DFT results

Within r²SCAN, O at the metal/ceramic-type coincidence boundary joining Ir(111) to the Si-terminated (111) face of 3C-SiC (substitutional solute on the Ir sublattice at 0.3 Å from the interfacial plane, 0.77 nm² per solute, 4:3 supercell matching, rotation 30°, in-plane strain in SiC of 1.9% and 1.9%) (remark: not checked against measurements; an idealized interface, with no sites tried inside the SiC; the solute relaxes over 1 Å off that site) is found to have an impurity segregation energy with respect to the substitutional position in bulk Ir (negative = attractive) of -2.41 eV. Within GGA-PBEsol, interfacial Sn in the Ir(111)/Si$_3$N$_4$(0001) coincidence interface (beta polymorph of Si$_3$N$_4$) (1.60 nm² of interface per solute atom, surface cell ratio 25:3, relative rotation 30°, residual Si$_3$N$_4$ strain 3.2% / 3.2%) (remark: not checked against measurements; an idealized interface, with no sites tried inside the Si3N4) is found to have a solute binding energy at the most stable site relative to a substitutional site in bulk Ir, negative if bound of -1.69 eV. Si solute at the CSL-matched Ir(111)‖Ti(0001) interface (1.02 nm² of interface per solute atom, supercell with 16:13 surface cells, rotation angle 13.9°, in-plane strains in Ti of 2.7% and 2.7%) was studied in RPBE (remark: not checked against measurements; an idealized interface, with no sites tried inside the Ti; the interface's composition is only metastable; a lower structure may exist), where its solute binding energy at the most stable site relative to a substitutional site in bulk Ir, negative if bound equals -0.22 eV. Mn at the Ir/α-Al$_2$O$_3$ coincidence phase boundary, (111) plane of Ir against the Al-terminated (0001) plane of α-Al$_2$O$_3$ (0.77 nm² of interface per solute atom, surface cell ratio 3:1, relative rotation 30°, residual Al$_2$O$_3$ strain -1.1% / -1.1%) was studied in GGA-PBEsol (remark: not checked against measurements; an idealized interface, with no sites tried inside the Al2O3; the cell's two interfaces act on each other across the thin layer), where its solute binding energy at the most stable site relative to a substitutional site in bulk Ir, negative if bound equals -0.32 eV.